Calculated properties

PBE gives TiSiC2 (R3m) (-1% axial strain in the [0001] direction) (remark: without LO-TO splitting) a highest optical phonon frequency at Γ of 750 cm-1.
SevenNet-l3i5 (machine-learned potential) predicts that GaAlO3 (R3c) (+1.5% axial strain in the [0001] direction) has a ΔE vs. the undeformed cell of 2.159 meV/atom and a uniaxial stress (tension positive) of 4.937 GPa.
r2SCAN gives Hf3VCN3 (Amm2) (in the ferromagnetic phase) a D(E) averaged from about 0.4 eV below to about 0.4 eV above EF of 0.272 states/eV per atom, a spin polarization near the Fermi level of 10.91 % and a largest local spin magnetic moment μ_spin of 1.608 μB.
AM05 predicts that Y2Sc2InN5 (R3m) (-3% (11-20) biaxial strain) has a direction-averaged hole mass mh (harmonic mean) of 0.594 m_0, a ΔE vs. the undeformed cell of 29.59 meV/atom and an average in-plane normal stress (+ tensile, − compressive) of -12.88 GPa.